Simulation summary

acid hydrolysis of the Si–O bond in the low-k organosilicate cluster model Si(CH3)2F-OSiH3 by aqueous H3O⁺, 3 additional explicit water molecules, 1 M etchant, associative mechanism; ωB97M-V/C-PCM//B3LYP-D4 (remark: this method missed its lab check; a structure keeps a stray imaginary mode; probably too high, as the hydronium must stay beside the bond); ΔG of the adduct intermediate with respect to the separate reactants at 25 °C: 79.0 kJ mol⁻¹; Gibbs energy of the Si–O cleavage transition state (TS2) at 25 °C measured from the reactants at infinite separation: 79.7 kJ mol⁻¹
Si–Br bond scission via acid hydrolysis with H3O⁺(aq) in the post-halogen-etch silicon model cluster Si(SiH3)3–Br, 3 additional explicit water molecules, 1 M etchant, associative mechanism; ωB97M-V/SMD//B3LYP-D4 (remark: this method missed its lab check; probably too high, as the hydronium must stay beside the bond); ΔG of the adduct intermediate with respect to the separate reactants at 25 °C: 57.0 kJ mol⁻¹; relative free energy of the product complex (PC) at 25 °C, with the sum of the isolated reactants set to zero: 63.0 kJ mol⁻¹
rupture of the B–O bond of BF2-OSi(OH)3 (a molecular model of borosilicate glass) by the HF2⁻ anion in water, 3 additional explicit water molecules, 1 M etchant, associative mechanism; ωB97M-V/C-PCM//B3LYP-D4 (remark: this method missed its lab check); ΔG of the adduct intermediate with respect to the separate reactants at 25 °C: -66.4 kJ mol⁻¹; relative free energy of the product complex (PC) at 25 °C, with the sum of the isolated reactants set to zero: -82.0 kJ mol⁻¹
wet-etch step in which aqueous H3O⁺ hydrolyzes the Si-C bond of a Si(OH)3-C(SiH3)3 cluster representing SiC or SiCO, 3 additional explicit water molecules, 1 M etchant, associative mechanism; PBE0-D3(BJ)/SMD//B3LYP-D4 (remark: this method missed its lab check; a structure keeps a stray imaginary mode; probably too high, as the hydronium must stay beside the bond); ΔG of the adduct intermediate with respect to the separate reactants at 25 °C: 91.3 kJ mol⁻¹
wet-etch step in which aqueous H3O⁺ hydrolyzes the Si-C bond of a Si(OH)F2-CH2SiH3 cluster representing SiC or SiCO, 3 additional explicit water molecules, 1 M etchant, associative mechanism; r2SCAN-D4/SMD//B3LYP-D4 (remark: this method missed its lab check; a structure keeps a stray imaginary mode; probably too high, as the hydronium must stay beside the bond); ΔG of the adduct intermediate with respect to the separate reactants at 25 °C: 56.5 kJ mol⁻¹
HF2⁻ attack on Si(SiH3)3–Br (molecular model of silicon after a halogen etch) in water with rupture of the Si–Br bond, 3 additional explicit water molecules, 1 M etchant, associative mechanism; LC-ωPBE-D3(BJ)/SMD//B3LYP-D4 (remark: this method missed its lab check); ΔG of the adduct intermediate with respect to the separate reactants at 25 °C: -11.9 kJ mol⁻¹; relative free energy of the product complex (PC) at 25 °C, with the sum of the isolated reactants set to zero: -26.0 kJ mol⁻¹